Simulation summary

ωB97M-V//r²SCAN+rVV10 run on amorphous HfO2 with 6.7×10¹⁴ OH/cm², reaction O-H* + HfCpCl3 → O-Hf(C5H5)Cl2* + HCl (HfCpCl3 = trichloro(cyclopentadienyl)hafnium) at a full inhibitor layer of aniline (bound by aniline + OH* → C6H6N* + H2O; 4.2 per nm²), 1.19 nm² supercell (remark: not checked against measurements; one patch of a glass that a learned potential made) finished: reaction energy from the separated reactants to the separated products = 2.01 eV